Calculated properties

- Zr2S (space group P63/mmc, No. 194), v_{Zr}⁰ defect, 24-atom host supercell: r²SCAN+SOC density of states within about 0.4 eV of the Fermi level 0.587 states/eV per atom
- AlCo3Zr2 (space group P63/mmc, No. 194), Pt_{Co} defect, x_Pt = 16.7%: GGA-PBEsol (remark: doubtful: the average over energy may be far from the value at the Fermi level itself, and can even change the other way) density of states within about 0.4 eV of the Fermi level 0.953 states/eV per atom
- PdK2Te2 (space group Immm, No. 71), (1 0 0) surface, slab thickness = 12.0 Å: r2SCAN meta-GGA surface energy 0.61 J/m2
- Mo4VGeSi2 (space group C2/c, No. 15), Zn_{Ge} defect, 1 out of 4: DFT-LDA density of states within about 0.4 eV of the Fermi level 0.611 states/eV per atom